{"formula": "V4CrCo3", "sg": "No. 123", "xc": "PBEsol+DMFT", "largest long-lived d-shell local moment in the paramagnetic state [Bohr magnetons]": 0.800, "largest instantaneous d-shell magnetic moment [Bohr magnetons]": 1.959, "quasiparticle mass renormalization": 1.915}